First-principles data

Compound  Space group  Method  Remark  Result
Hg2Zn3STe4  R3m  Stillinger-Weber (force field)  without LO-TO splitting  top zone-centre optical mode 390 cm^-1
orthorhombic MgAs2  Cmce  DFT (r2SCAN)  -  G_VRH 34.69 GPa; polycrystalline Young's modulus (Hill) 86.56 GPa; polycrystalline Poisson's ratio ν (Hill average) 0.248; polycrystalline longitudinal sound velocity 4.818 km/s; shear sound speed (polycrystalline) 2.790 km/s